Simulation summary

isolated neutral N–Rh diatomic system, energies in the center-of-mass system, collision at zero impact parameter, lowest state found / scalar-relativistic CCSD(T) (remark: not checked against measurements) / turning-point distance for a collision energy of 1 eV 1.286 Å / turning-point distance for a collision energy of 3 eV 1.241 Å / turning-point distance for a collision energy of 10 eV 1.140 Å / turning-point distance for a collision energy of 30 eV 0.995 Å / turning-point distance for a collision energy of 100 eV 0.806 Å / turning-point distance for a collision energy of 300 eV 0.628 Å
isolated neutral Al–Sn diatomic system, energies in the center-of-mass system, collision at zero impact parameter, lowest state found / scalar-relativistic PBE0 (remark: not checked against measurements; the basis may hold a barely bound electron too tightly) / turning-point distance for a collision energy of 3000 eV 0.3624 Å
isolated neutral Mg–Hg diatomic system, energies in the center-of-mass system, collision at zero impact parameter, lowest state found / scalar-relativistic LDA (remark: not checked against measurements) / turning-point distance for a collision energy of 1000 eV 0.559 Å / turning-point distance for a collision energy of 3000 eV 0.3872 Å
isolated neutral Si–Xe diatomic system, energies in the center-of-mass system, collision at zero impact parameter, lowest state found / scalar-relativistic MP2 (remark: not checked against measurements) / turning-point distance for a collision energy of 1000 eV 0.566 Å
isolated Pd⁰–Pd⁰ atom pair, energies in the center-of-mass system, collision at zero impact parameter, lowest state found / scalar-relativistic PBE0 (remark: not checked against measurements) / turning-point distance for a collision energy of 1 eV 2.016 Å / turning-point distance for a collision energy of 3 eV 1.875 Å / turning-point distance for a collision energy of 10 eV 1.659 Å / turning-point distance for a collision energy of 30 eV 1.436 Å / turning-point distance for a collision energy of 100 eV 1.169 Å / turning-point distance for a collision energy of 300 eV 0.926 Å
an isolated pair of neutral Ni and In atoms, lowest electronic state found, head-on collision, by centre-of-mass energy / scalar-relativistic CCSD(T) (remark: not checked against measurements) / turning-point distance for a collision energy of 1 eV 1.888 Å / turning-point distance for a collision energy of 3 eV 1.772 Å / turning-point distance for a collision energy of 10 eV 1.576 Å / turning-point distance for a collision energy of 30 eV 1.356 Å / turning-point distance for a collision energy of 100 eV 1.097 Å / turning-point distance for a collision energy of 300 eV 0.853 Å
isolated neutral Na–Ni diatomic system, energies in the center-of-mass system, collision at zero impact parameter, lowest state found / scalar-relativistic r2SCAN (remark: not checked against measurements) / turning-point distance for a collision energy of 1 eV 1.748 Å / turning-point distance for a collision energy of 3 eV 1.570 Å / turning-point distance for a collision energy of 10 eV 1.313 Å / turning-point distance for a collision energy of 30 eV 1.089 Å / turning-point distance for a collision energy of 100 eV 0.850 Å / turning-point distance for a collision energy of 300 eV 0.624 Å
isolated neutral Zn–Cd diatomic system, energies in the center-of-mass system, collision at zero impact parameter, lowest state found / scalar-relativistic LDA (remark: not checked against measurements) / turning-point distance for a collision energy of 1000 eV 0.623 Å / turning-point distance for a collision energy of 3000 eV 0.4507 Å
an isolated pair of neutral Mo and Tc atoms, lowest electronic state found, head-on collision, by centre-of-mass energy / scalar-relativistic PBE0 (remark: not checked against measurements) / turning-point distance for a collision energy of 1 eV 1.641 Å / turning-point distance for a collision energy of 3 eV 1.584 Å / turning-point distance for a collision energy of 10 eV 1.472 Å / turning-point distance for a collision energy of 30 eV 1.318 Å / turning-point distance for a collision energy of 100 eV 1.106 Å / turning-point distance for a collision energy of 300 eV 0.901 Å
isolated neutral Ge–Hf diatomic system, energies in the center-of-mass system, collision at zero impact parameter, lowest state found / scalar-relativistic LDA (remark: not checked against measurements; lacks spin-orbit coupling, which matters here) / turning-point distance for a collision energy of 1 eV 1.805 Å / turning-point distance for a collision energy of 3 eV 1.735 Å / turning-point distance for a collision energy of 10 eV 1.581 Å / turning-point distance for a collision energy of 30 eV 1.373 Å / turning-point distance for a collision energy of 100 eV 1.116 Å
an isolated pair of neutral Ti and Fe atoms, lowest electronic state found, head-on collision, by centre-of-mass energy / scalar-relativistic ωB97M-V (remark: not checked against measurements) / turning-point distance for a collision energy of 1 eV 1.461 Å / turning-point distance for a collision energy of 3 eV 1.372 Å / turning-point distance for a collision energy of 10 eV 1.239 Å / turning-point distance for a collision energy of 30 eV 1.082 Å / turning-point distance for a collision energy of 100 eV 0.875 Å / turning-point distance for a collision energy of 300 eV 0.688 Å
an isolated pair of neutral Cd and Au atoms, lowest electronic state found, head-on collision, by centre-of-mass energy / scalar-relativistic PBE0 (remark: not checked against measurements) / turning-point distance for a collision energy of 1 eV 2.105 Å / turning-point distance for a collision energy of 3 eV 1.981 Å / turning-point distance for a collision energy of 10 eV 1.776 Å / turning-point distance for a collision energy of 30 eV 1.545 Å / turning-point distance for a collision energy of 100 eV 1.265 Å / turning-point distance for a collision energy of 300 eV 1.006 Å
isolated neutral Te–Ba diatomic system, energies in the center-of-mass system, collision at zero impact parameter, lowest state found / scalar-relativistic PBE0 (remark: not checked against measurements) / turning-point distance for a collision energy of 1000 eV 0.749 Å / turning-point distance for a collision energy of 3000 eV 0.537 Å
isolated neutral N–Mn diatomic system, energies in the center-of-mass system, collision at zero impact parameter, lowest state found / scalar-relativistic CCSD(T) (remark: not checked against measurements) / turning-point distance for a collision energy of 1000 eV 0.353 Å / turning-point distance for a collision energy of 3000 eV 0.2189 Å
an isolated pair of neutral La and Tl atoms, lowest electronic state found, head-on collision, by centre-of-mass energy / scalar-relativistic PBE0 (remark: not checked against measurements; lacks spin-orbit coupling, which matters here) / turning-point distance for a collision energy of 1 eV 2.346 Å / turning-point distance for a collision energy of 3 eV 2.183 Å / turning-point distance for a collision energy of 10 eV 1.922 Å / turning-point distance for a collision energy of 30 eV 1.637 Å / turning-point distance for a collision energy of 100 eV 1.312 Å
an isolated pair of neutral Y and Cd atoms, lowest electronic state found, head-on collision, by centre-of-mass energy / scalar-relativistic Hartree-Fock (remark: not checked against measurements) / turning-point distance for a collision energy of 1 eV 2.700 Å / turning-point distance for a collision energy of 3 eV 2.267 Å / turning-point distance for a collision energy of 10 eV 1.863 Å / turning-point distance for a collision energy of 30 eV 1.519 Å / turning-point distance for a collision energy of 100 eV 1.186 Å / turning-point distance for a collision energy of 300 eV 0.929 Å
an isolated pair of neutral In and Re atoms, lowest electronic state found, head-on collision, by centre-of-mass energy / scalar-relativistic LDA (remark: not checked against measurements; lacks spin-orbit coupling, which matters here) / turning-point distance for a collision energy of 1 eV 2.031 Å / turning-point distance for a collision energy of 3 eV 1.931 Å / turning-point distance for a collision energy of 10 eV 1.746 Å / turning-point distance for a collision energy of 30 eV 1.513 Å / turning-point distance for a collision energy of 100 eV 1.231 Å
an isolated pair of neutral Li and Mg atoms, lowest electronic state found, head-on collision, by centre-of-mass energy / scalar-relativistic MP2 (remark: not checked against measurements) / turning-point distance for a collision energy of 1000 eV 0.1891 Å / turning-point distance for a collision energy of 3000 eV 0.0980 Å
isolated neutral As–Hf diatomic system, energies in the center-of-mass system, collision at zero impact parameter, lowest state found / scalar-relativistic MP2 (remark: not checked against measurements; lacks spin-orbit coupling, which matters here) / turning-point distance for a collision energy of 1 eV 1.816 Å / turning-point distance for a collision energy of 3 eV 1.752 Å / turning-point distance for a collision energy of 10 eV 1.608 Å / turning-point distance for a collision energy of 30 eV 1.400 Å / turning-point distance for a collision energy of 100 eV 1.130 Å
an isolated pair of neutral Mg and S atoms, lowest electronic state found, head-on collision, by centre-of-mass energy / scalar-relativistic PBE0 (remark: not checked against measurements) / turning-point distance for a collision energy of 1000 eV 0.3878 Å / turning-point distance for a collision energy of 3000 eV 0.2364 Å
isolated neutral H–Pt diatomic system, energies in the center-of-mass system, collision at zero impact parameter, lowest state found / scalar-relativistic LDA (remark: not checked against measurements; lacks spin-orbit coupling, which matters here) / turning-point distance for a collision energy of 1 eV 1.060 Å / turning-point distance for a collision energy of 3 eV 1.010 Å / turning-point distance for a collision energy of 10 eV 0.896 Å / turning-point distance for a collision energy of 30 eV 0.739 Å / turning-point distance for a collision energy of 100 eV 0.542 Å
an isolated pair of neutral F and Mo atoms, lowest electronic state found, head-on collision, by centre-of-mass energy / scalar-relativistic PBE0 (remark: not checked against measurements) / turning-point distance for a collision energy of 1 eV 1.436 Å / turning-point distance for a collision energy of 3 eV 1.386 Å / turning-point distance for a collision energy of 10 eV 1.260 Å / turning-point distance for a collision energy of 30 eV 1.079 Å / turning-point distance for a collision energy of 100 eV 0.850 Å / turning-point distance for a collision energy of 300 eV 0.658 Å
isolated neutral Ga–Se diatomic system, energies in the center-of-mass system, collision at zero impact parameter, lowest state found / scalar-relativistic r2SCAN (remark: not checked against measurements) / turning-point distance for a collision energy of 1000 eV 0.588 Å / turning-point distance for a collision energy of 3000 eV 0.4093 Å
isolated neutral K–Ba diatomic system, energies in the center-of-mass system, collision at zero impact parameter, lowest state found / scalar-relativistic ωB97M-V (remark: not checked against measurements) / turning-point distance for a collision energy of 1000 eV 0.606 Å / turning-point distance for a collision energy of 3000 eV 0.4156 Å
isolated neutral Ar–As diatomic system, energies in the center-of-mass system, collision at zero impact parameter, lowest state found / scalar-relativistic MP2 (remark: not checked against measurements) / turning-point distance for a collision energy of 1 eV 2.525 Å / turning-point distance for a collision energy of 3 eV 2.075 Å / turning-point distance for a collision energy of 10 eV 1.616 Å / turning-point distance for a collision energy of 30 eV 1.323 Å / turning-point distance for a collision energy of 100 eV 1.023 Å / turning-point distance for a collision energy of 300 eV 0.751 Å
isolated N⁰–N⁰ atom pair, energies in the center-of-mass system, collision at zero impact parameter, lowest state found / scalar-relativistic PBE0 (remark: not checked against measurements) / turning-point distance for a collision energy of 1 eV 0.825 Å / turning-point distance for a collision energy of 3 eV 0.809 Å / turning-point distance for a collision energy of 10 eV 0.762 Å / turning-point distance for a collision energy of 30 eV 0.679 Å / turning-point distance for a collision energy of 100 eV 0.543 Å / turning-point distance for a collision energy of 300 eV 0.3854 Å
isolated neutral B–Kr diatomic system, energies in the center-of-mass system, collision at zero impact parameter, lowest state found / scalar-relativistic PBE0 (remark: not checked against measurements) / turning-point distance for a collision energy of 1 eV 2.008 Å / turning-point distance for a collision energy of 3 eV 1.677 Å / turning-point distance for a collision energy of 10 eV 1.354 Å / turning-point distance for a collision energy of 30 eV 1.092 Å / turning-point distance for a collision energy of 100 eV 0.810 Å / turning-point distance for a collision energy of 300 eV 0.564 Å
isolated neutral Ti–Ag diatomic system, energies in the center-of-mass system, collision at zero impact parameter, lowest state found / scalar-relativistic ωB97M-V (remark: not checked against measurements) / turning-point distance for a collision energy of 1000 eV 0.599 Å / turning-point distance for a collision energy of 3000 eV 0.4125 Å
isolated Mo⁰–Mo⁰ atom pair, energies in the center-of-mass system, collision at zero impact parameter, lowest state found / scalar-relativistic LDA (remark: not checked against measurements) / turning-point distance for a collision energy of 1000 eV 0.669 Å / turning-point distance for a collision energy of 3000 eV 0.4749 Å
an isolated pair of neutral Cu and W atoms, lowest electronic state found, head-on collision, by centre-of-mass energy / scalar-relativistic r2SCAN (remark: not checked against measurements; lacks spin-orbit coupling, which matters here) / turning-point distance for a collision energy of 1 eV 1.823 Å / turning-point distance for a collision energy of 3 eV 1.722 Å / turning-point distance for a collision energy of 10 eV 1.537 Å / turning-point distance for a collision energy of 30 eV 1.323 Å / turning-point distance for a collision energy of 100 eV 1.077 Å
isolated neutral Cs–Pb diatomic system, energies in the center-of-mass system, collision at zero impact parameter, lowest state found / scalar-relativistic r2SCAN (remark: not checked against measurements) / turning-point distance for a collision energy of 300 eV 1.063 Å / turning-point distance for a collision energy of 1000 eV 0.795 Å / turning-point distance for a collision energy of 3000 eV 0.581 Å
isolated neutral Cl–Br diatomic system, energies in the center-of-mass system, collision at zero impact parameter, lowest state found / scalar-relativistic MP2 (remark: not checked against measurements) / turning-point distance for a collision energy of 1 eV 1.702 Å / turning-point distance for a collision energy of 3 eV 1.631 Å / turning-point distance for a collision energy of 10 eV 1.481 Å / turning-point distance for a collision energy of 30 eV 1.285 Å / turning-point distance for a collision energy of 100 eV 1.026 Å / turning-point distance for a collision energy of 300 eV 0.763 Å